Simulation summary

Compound, Space group, Theory, Result
K₂CaThS₄, P2/m, r2SCAN+rVV10, nearest neighbours (Th–S) 2.76 Å; nearest neighbours (Ca–S) 2.86 Å; nearest neighbours (K–S) 3.15 Å
CaPuO₂(SeO₃)₂, P1̄, HSE, computed band gap 2.5 eV
SrCa2B18, P4/mmm, r²SCAN, "electrons per atom (filled shells, B 2p) 2.5; band centre from the Fermi level (filled shells, B 2p) -4.53 eV"
Zr8Co2IrCu, C222, r²SCAN, nearest neighbours (Zr–Co) 2.73 Å; nearest neighbours (Zr–Ir) 2.75 Å; nearest neighbours (Co–Cu) 2.76 Å; nearest neighbours (Zr–Cu) 2.77 Å
WRh₂Cu, I4/mmm, r²SCAN, formation energy -0.2 eV per atom
Ca2ErPaSb4, P2/m, r2SCAN+rVV10, distance to the next valence band 0.00 eV
Ag₂ZnCoF₆, P2₁/c, r2SCAN+U, mean Bader basin volume (Ag) 17.9 Å³; mean Bader basin volume (Zn) 8.2 Å³; mean Bader basin volume (Co) 8.8 Å³; mean Bader basin volume (F) 12.0 Å³
Sc₂FeIr₅B₂, P4/mbm, r²SCAN, site moments (Fe) 3.40 μB
Co₃V(PO₄)₄, Pm, r2SCAN+U shifted to the HSE06 gap, refractive index at 589 nm (at 37° from a) 2.16; refractive index at 589 nm (along b) 2.23; refractive index at 589 nm (at 38° from c) 2.34
WMo₂Mn₅B₂, P4/mbm, r²SCAN, "electrons per atom (filled shells, W 5d) 5.0; band centre from the Fermi level (filled shells, W 5d) -3.07 eV; electrons per atom (filled shells, Mo 4d) 5.2; band centre from the Fermi level (filled shells, Mo 4d) -2.63 eV; electrons per atom (filled shells, Mn 3d) 5.7; band centre from the Fermi level (filled shells, Mn 3d) -2.51 eV"
Ac(CN₂)Cl, P2₁/m, r²SCAN, "electrons per atom (filled shells, N 2p) 3.8; band centre from the valence band top (filled shells, N 2p) -2.75 eV; electrons per atom (filled shells, Cl 3p) 5.3; band centre from the valence band top (filled shells, Cl 3p) -2.61 eV"
LaSiBi, Cmcm, r2SCAN+rVV10, mean Bader charge (La) 1.43 e; mean Bader charge (Si) -0.73 e; mean Bader charge (Bi) -0.70 e
Ba₃Y₂O₅F₂, I4/mmm, r²SCAN, electron effective mass 0.56 electron masses
Y2AuSn3, Fmmm, r²SCAN, colour CIELAB (L*) 81; colour CIELAB (a*) 2; colour CIELAB (b*) 5; colour CIELAB (C*) 6
Zr₄RhCu, P4/mmm, r²SCAN, permittivity at 633 nm (ε1) 1.3; permittivity at 633 nm (ε2) 28
SrPuO₄, C2/m, r2SCAN shifted to the HSE06 gap, refractive index at long wavelengths 2.53; electronic permittivity 6.38; refractive index at 589 nm 3.05; birefringence at long wavelengths 0.385; birefringence at 589 nm 1.123; onset of direct absorption at 1 per μm 2.18 eV